[r²SCAN] Zr3NiIr2Zn2In (Amm2): bulk modulus B = 154 GPa